Computed values

[DFT-PBEsol] FeCo3Pt (P21/m, #11): lowest zone-center optical phonon frequency (negative if imaginary) = 108.3 cm^-1
[DFT-PBEsol] Fe5Pt4Ni (P4/mmm): polycrystalline shear wave velocity = 2.762 km s⁻¹, Debye characteristic temperature from elastic data = 390.7 K